First-principles data

Q: What does DFT-PBEsol give for the (100) surface of K5AuI4 (I4/mmm) (9.8 Å film)?
A: The theoretical band-gap energy is 2.93 eV.

Experimentally, bulk Se (P3121) has a band gap of 1.79 eV.
Q: What does HSEsol give for a (0 1 0)-oriented surface of Se (Cmcm, #63) (d_slab = 7.8 Å)?
A: The theoretical band-gap energy is 0.00 eV.

Q: What does DFT-r2SCAN give for a neutral vacancy on the iodine sublattice in TlIO3 (R3m, #160) (45-atom host supercell)?
A: The average outward displacement of the defect's nearest neighbors is 0.916 angstrom and the maximum change in position of a host atom is 0.982 angstrom.

Task: estimate the DFT-HSE06 result for a (11-20)-oriented surface of VHf2TaC4 (R-3m, #166) (d_slab = 6.3 Å) (remark: doubtful: it includes the strain energy of another functional's geometry).
Answer: specific surface energy 3.42 J m⁻²

Q: What does rev-vdW-DF2 give for a neutral vacancy on the rhodium sublattice in ScRh2NiB (P4/mmm, #123) (vs. pure elements, 30 atoms/cell) (remark: doubtful: it includes the strain energy of another functional's geometry)?
A: The defect formation energy is 1.83 eV.

Task: estimate the DFT-PBEsol result for In3BiSe (P21/m, #11).
Answer: cell volume per atom 29.0 Å³/atom

Q: What does HISS+SOC give for a neutral sulfur antisite on the tungsten site (6-fold site) in a sheet of WSTe (36-atom host supercell)?
A: The VBM depth below vacuum is 5.07 eV.

Task: estimate the r²SCAN+rVV10 result for Mn substituting for Ti (4-fold site) in Ti3Si2 (P4/mbm) (1 in 18).
Answer: density of states N(E) averaged over approximately EF ± 0.4 eV 0.703 states/eV per atom, degree of spin polarisation around EF 2.26 %, total spin moment ms of the cell 2.13 Bohr magnetons and maximum spin magnetic moment on a single atom 3.567 Bohr magnetons

Task: estimate the DFT-r2SCAN result for a neutral vacancy on the oxygen sublattice (3-fold site) in Sr2Sc2O5 (C2/m, #12) (vs. pure elements, 36 atoms/cell).
Answer: defect formation energy 6.88 eV

Task: estimate the DFT-PBEsol result for sulfur incorporated on the oxygen sublattice (site 6 of 8) in triclinic BiNbO4 (1 in every 16 substituted).
Answer: substitution energy E_sub 3.31 eV

Task: estimate the r²SCAN+rVV10 result for Ba2ScFeO6 (Fm-3m, #225) (remark: not the ground state).
Answer: maximum spin magnetic moment on a single atom 2.424 Bohr magnetons

Task: estimate the PET-OMAD-S (machine-learned potential) result for hafnium incorporated on the yttrium sublattice in YRh2PtB (P2/m, #10) (1 in every 6 substituted).
Answer: substitution energy E_sub 0.25 eV